DFT results

DFT-r2SCAN predicts that B hopping between interstitial positions in titanium trialuminide [I4/mmm] (at the highest saddle for diffusion within the (001) plane, B next to 4 Al and 2 Ti) has a partial charge on boron from Bader analysis of -2.68 e and a B Bader volume of 18.3 Å3.